We ran r2SCAN meta-GGA on AsBa2Br2SbSr2 (P2/m) and found that its mean distance from Sr to its 6 nearest neighbours is 3.389 Å and its mean distance from Ba to its 6 nearest neighbours is 3.377 Å.

When Ba2Cl3S3SrTl3 (Cm) is calculated with r²SCAN+rVV10, the mean distance from Sr to its 6 nearest neighbours is 2.941 Å and the mean distance from Ba to its 6 nearest neighbours is 3.095 Å.

We ran r2SCAN meta-GGA on CaGeO8Sr5 (Immm) and found that its mean distance from Sr to its 6 nearest neighbours is 2.523 Å.

When BaGa3Sr2 (P-1) is calculated with r2SCAN meta-GGA, the mean distance from Sr to its 6 nearest neighbours is 3.375 Å.

When AgSe4Sr2Y (P2/m) is calculated with HSE06 hybrid DFT, the mean distance from Sr to its 6 nearest neighbours is 3.094 Å.